First-principles data

At the r2SCAN level, a BaZn<sub>2</sub>(001) slab (#15) (Zn termination above Ba) shows an electron work function of 2.68 eV. At the r2SCAN level, a D019 yttrium trialuminide(10-11) slab (2 Al termination above Y) shows an electron work function of 4.04 eV. At the r2SCAN level, a LaCoSi<sub>3</sub>(100) slab (#107) (LaCoSi<sub>3</sub> termination above LaCoSi<sub>3</sub>) shows an electron work function of 3.85 eV. At the r2SCAN level, a La<sub>6</sub>Si<sub>7</sub>Br<sub>3</sub>(001) slab (#59) (Br termination above 2 Br, 2 La and Si) shows an electron work function of 4.49 eV.